Calculated properties

[r2SCAN meta-GGA] O-deficient site (V_O) with added F close to the a-SiO₂/a-InGaZnO₄ interface, 3.1 Å deep in a-InGaZnO₄, measured from interface 2 (remark: one site in one model; a lower structure may be missing; not checked against measurements): binding energy (positive if bound) relative to a free F atom (Fermi level at the VBM of amorphous InGaZnO4) = 4.26 eV, binding energy (positive if bound) relative to a free F atom (Fermi level at mid-gap of amorphous InGaZnO4) = 5.01 eV
[HISS] Al on Ga's site with added F near the interface of amorphous Al2O3 on amorphous InGaZnO4, 6.3 Å into the amorphous InGaZnO4 from interface 1 (remark: one site in one model; not checked against measurements): binding energy (positive if bound) relative to a free F atom (charge 0 before and after) = 1.33 eV, binding energy (positive if bound) relative to a free F atom (Fermi level at the VBM of amorphous InGaZnO4) = 1.33 eV, binding energy (positive if bound) relative to a free F atom (Fermi level at mid-gap of amorphous InGaZnO4) = 1.98 eV, binding energy (positive if bound) relative to a free F atom (Fermi level at the CBM of amorphous InGaZnO4) = 3.76 eV
[HISS] a Si dangling bond (backed by three C) with added F near the interface of SiO2 on 4H-SiC(1-100), 0.3 Å into the 4H-SiC from interface 1 (remark: one site in one model; the site was built around H, so may be tight; a lower structure may be missing; not checked against measurements): binding energy (positive if bound) relative to a free F atom (charge 0 before and after) = 6.50 eV, binding energy (positive if bound) relative to a free F atom (Fermi level at the VBM of 4H-SiC) = 4.64 eV, binding energy (positive if bound) relative to a free F atom (Fermi level at mid-gap of 4H-SiC) = 6.48 eV, binding energy (positive if bound) relative to a free F atom (Fermi level at the CBM of 4H-SiC) = 6.27 eV